DFT results

## Ca3InAl (No. 63)
DFT-r2SCAN results
free-carrier plasma energy without interband screening: 4.59 eV
lowest plasmon energy ħω_pl: 10.70 eV
localized surface plasmon resonance quality factor −ε_1/ε_2 at 633 nm: 0.84
solar energy absorption of an opaque layer: 35 %
daylight transmittance of a 10 nm film: 42 %
hyperbolic bandwidth: 0.00 eV

## TaFe4Ga (F-43m)
DFT-r2SCAN results
free-carrier plasma energy without interband screening: 2.79 eV
lowest plasmon energy ħω_pl: 17.11 eV
localized surface plasmon resonance quality factor −ε_1/ε_2 at 633 nm: 0.01
solar energy absorption of an opaque layer: 41 %
daylight transmittance of a 10 nm film: 18 %
average interband ε₂ between 800 and 2500 nm: 46

## Mo2P3 (No. 187)
DFT-r2SCAN results
free-carrier plasma energy without interband screening: 2.73 eV
minimum unscreened ħω_p over polarizations: 0.86 eV
lowest plasmon energy ħω_pl: 9.22 eV
solar energy absorption of an opaque layer: 56 %
daylight transmittance of a 10 nm film: 30 %
hyperbolic bandwidth: 0.20 eV

## La2CuAuAl6 (No. 99)
DFT-r2SCAN results
free-carrier plasma energy without interband screening: 4.11 eV
minimum unscreened ħω_p over polarizations: 3.69 eV
lowest plasmon energy ħω_pl: 13.42 eV
localized surface plasmon resonance quality factor −ε_1/ε_2 at 633 nm: 0.14
solar energy absorption of an opaque layer: 40 %
daylight transmittance of a 10 nm film: 20 %

## TiTaMo (No. 156)
DFT-r2SCAN results
free-carrier plasma energy without interband screening: 4.89 eV
minimum unscreened ħω_p over polarizations: 4.39 eV
lowest plasmon energy ħω_pl: 10.16 eV
localized surface plasmon resonance quality factor −ε_1/ε_2 at 633 nm: 0.14
solar energy absorption of an opaque layer: 37 %
daylight transmittance of a 10 nm film: 22 %

## LaSnBi (No. 63)
r2SCAN+rVV10 results
free-carrier plasma energy without interband screening: 4.65 eV
minimum unscreened ħω_p over polarizations: 1.85 eV
lowest plasmon energy ħω_pl: 13.19 eV
solar energy absorption of an opaque layer: 42 %
daylight transmittance of a 10 nm film: 31 %
hyperbolic bandwidth: 0.00 eV

## ordered RuSn0.5Ge0.5 (No. 123)
DFT-r2SCAN results
free-carrier plasma energy without interband screening: 5.00 eV
minimum unscreened ħω_p over polarizations: 4.67 eV
lowest plasmon energy ħω_pl: 19.87 eV
solar energy absorption of an opaque layer: 43 %
daylight transmittance of a 10 nm film: 20 %
hyperbolic bandwidth: 0.00 eV

## Ti4Ru3Ir (No. 47)
DFT-r2SCAN results
free-carrier plasma energy without interband screening: 4.16 eV
minimum unscreened ħω_p over polarizations: 3.58 eV
lowest plasmon energy ħω_pl: 11.12 eV
solar energy absorption of an opaque layer: 44 %
daylight transmittance of a 10 nm film: 12 %
hyperbolic bandwidth: 0.00 eV